Calculated properties

We ran PBEsol on r2SCAN geometries on vacancy-mediated cobalt diffusion in MoP (#187) (on the Mo sublattice, in a pair with one Mo vacancy) (remark: not checked against measurements) and found that its E_b(solute–vacancy), with E_b > 0 for attraction is 0.09 eV.
When vacancy-mediated cobalt diffusion in NbN (#187) (on the N sublattice, in a pair with one N vacancy) is calculated with RPBE on r2SCAN geometries (remark: not checked against measurements), the E_b(solute–vacancy), with E_b > 0 for attraction is 1.17 eV.
We ran PBEsol on r2SCAN geometries on vacancy-mediated platinum diffusion in WSi2 (#139) (on the W sublattice, in a pair with one W vacancy) (remark: not checked against measurements; may not be converged with the cell's size) and found that its E_b(solute–vacancy), with E_b > 0 for attraction is 0.41 eV.
When vacancy-mediated gold diffusion in MoSi2 (#139) (on the Mo sublattice, in a pair with one Mo vacancy) is calculated with optB86b-vdW on r2SCAN geometries (remark: not checked against measurements; may not be converged with the cell's size), the E_b(solute–vacancy), with E_b > 0 for attraction is 0.35 eV.
We ran RPBE on r2SCAN geometries on vacancy-mediated lithium diffusion in RuAl (#221) (on the Ru sublattice, in a pair with one Ru vacancy) (remark: not checked against measurements) and found that its E_b(solute–vacancy), with E_b > 0 for attraction is 0.23 eV.
We ran PBEsol on r2SCAN geometries on vacancy-mediated nickel diffusion in ZrB2 (#191) (on the Zr sublattice, in a pair with one Zr vacancy) (remark: not checked against measurements; may not be converged with the cell's size) and found that its E_b(solute–vacancy), with E_b > 0 for attraction is -0.10 eV.
When vacancy-mediated aluminum diffusion in Nb2N (#162) (on the Nb sublattice, in a pair with one Nb vacancy) is calculated with RPBE on r2SCAN geometries (remark: not checked against measurements), the E_b(solute–vacancy), with E_b > 0 for attraction is 0.07 eV.
We ran optB86b-vdW on r2SCAN geometries on Cu migration by the vacancy mechanism in RuTi (Pm-3m) (on Ru's site, paired with a vacancy of Ru) (remark: not checked against measurements) and found that its E_b(solute–vacancy), with E_b > 0 for attraction is 0.03 eV.
We ran DFT-r2SCAN on vacancy-mediated tungsten diffusion in ZrN (#225) (on the Zr sublattice, in a pair with one Zr vacancy) (remark: not checked against measurements) and found that its E_b(solute–vacancy), with E_b > 0 for attraction is 0.22 eV.
When vacancy-mediated silver diffusion in NiSi (#62) (Si-substitutional, in a pair with V_Si, axes chosen so that c > a > b) is calculated with PBEsol on r2SCAN geometries (remark: not checked against measurements), the E_b(solute–vacancy), with E_b > 0 for attraction is 0.00 eV.
When vacancy-mediated gold diffusion in Ta2N (#162) (on the Ta sublattice, in a pair with one Ta vacancy) is calculated with optB86b-vdW on r2SCAN geometries (remark: not checked against measurements), the E_b(solute–vacancy), with E_b > 0 for attraction is 0.75 eV.
When vacancy-mediated zinc diffusion in TiSi2 (#70) (replacing silicon, with a silicon-site vacancy as its partner, axes labelled in order of increasing length a, b, c) is calculated with DFT-r2SCAN (remark: not checked against measurements), the E_b(solute–vacancy), with E_b > 0 for attraction is 0.21 eV.